DFT results

Crystal & System & Method & Remark & Result \\
\hline
the reaction Ru(tmm)(CO)3* → Ru(CO)3* + tmm* on Ru(0001) precovered with 10.1 O per nm² & 1.59 nm² cell, tmm: trimethylenemethane & harmonic transition-state theory on optB88-vdW//rev-vdW-DF2 & the same calculation in rev-vdW-DF2 missed its lab check on clean surfaces' barriers; the barrier may be far too high, as the path may not begin at the reactant's lowest pose; DFT didn't follow the whole path; may be too fast, as any rise to the separated fragments isn't counted & log10 of the forward rate constant in s⁻¹ (200 °C) -3.6; log10 of the forward rate constant in s⁻¹ (300 °C) -0.6; log10 of the forward rate constant in s⁻¹ (400 °C) 1.5; log10 of the reaction probability per collision from the gas (300 °C, if the layer doesn't block it) -7.5 \\
clean (111) surface of iridium & Si atom (bonded to N and 3 C) of intact adsorbed SiMe3(NMe2), coverage 0.98 per nm² & RPBE ΔSCF on r²SCAN+rVV10 geometries & not checked against measurements & core-level Si 2p3/2 binding-energy shift (relative to Si bonded to N and 3 C in gaseous SiMe3(NMe2), after adding the adsorbate-free surface's work function) 0.35 eV \\